GaInMgO8Zn4 [R3m, no. 160] by r²SCAN => electron DOS mass 0.25 m₀, density of states effective mass of holes mdh 3.28 m₀, minimum energy separation to the next conduction band for states near the CBM 0.75 eV, electron effective mass in the lightest direction 0.25 m₀, electron effective mass in the heaviest direction 0.28 m₀, energy of the lowest opposite-spin conduction state above the conduction band minimum 0.00 eV
AlBrTe [Pbca, no. 61] by a calculation of effective masses (r2SCAN on HSE06+D3's structure, without spin-orbit coupling) => electron DOS mass 2.15 m₀, density of states effective mass of holes mdh 4.88 m₀, average hole effective mass 2.25 m₀, minimum energy separation to the next conduction band for states near the CBM 0.00 eV, electron effective mass in the lightest direction 0.64 m₀, electron effective mass in the heaviest direction 1.27 m₀
Zr3GeO8 [I-42m] by r²SCAN => electron DOS mass 2.82 m₀, density of states effective mass of holes mdh 4.11 m₀, minimum energy separation to the next conduction band for states near the CBM 0.00 eV, electron effective mass in the lightest direction 1.17 m₀, electron effective mass in the heaviest direction 3.78 m₀, energy of the lowest opposite-spin conduction state above the conduction band minimum 0.00 eV
Ca2Cl2O [Ibam, no. 72] by r²SCAN => electron DOS mass 0.73 m₀, density of states effective mass of holes mdh 10.43 m₀, minimum energy separation to the next conduction band for states near the CBM 1.22 eV, electron effective mass in the lightest direction 0.54 m₀, electron effective mass in the heaviest direction 1.08 m₀, energy of the lowest opposite-spin conduction state above the conduction band minimum 0.00 eV
Ag2ZnGeS4 [I-42m] by r²SCAN => electron DOS mass 0.19 m₀, density of states effective mass of holes mdh 2.13 m₀, minimum energy separation to the next conduction band for states near the CBM 1.89 eV, electron effective mass in the lightest direction 0.18 m₀, electron effective mass in the heaviest direction 0.24 m₀, energy of the lowest opposite-spin conduction state above the conduction band minimum 0.00 eV